compound & space group & system & theory & result \\
\hline
hexagonal GaN & - & substitutional manganese impurity at the gallium site neighboring a substitutional fluorine impurity at the nitrogen site (Mn$_\text{Ga}$–F$_\text{N}$), charge -1, spin 5/2, about C1 symmetry, nucleus: Ga with 4 N at 1.91 to 1.96 Å, 3.19 Å from the atom with the most spin & hybrid DFT (HSE06) & ⁶⁹Ga nuclear quadrupole coupling eQV_zz/h -9.47 MHz; asymmetry parameter of the electric-field-gradient (EFG) tensor 0.65; local spin population from Voronoi analysis 0.008 electrons; s-orbital spin population in the atom's PAW sphere 0.002 electrons; PAW-sphere p spin population of the atom 0.003 electrons; d-orbital spin population in the atom's PAW sphere 0.002 electrons \\
β-Ga2O3 & C2/m & Sn on Ga's site next to Zn on Ga's site, charge +1, spin 1/2, on the Ga site with 4 O at a mean 1.84 Å and the Ga site with 6 O at a mean 2.00 Å, about Cs symmetry, nucleus: Ga with 4 O at 1.83 to 1.87 Å, 4.44 Å from the atom with the most spin, mean of 2 alike & PBEsol on HSE06 geometries & ⁶⁹Ga nuclear quadrupole coupling eQV_zz/h -14.3 MHz; local spin population from Voronoi analysis 0.000 electrons \\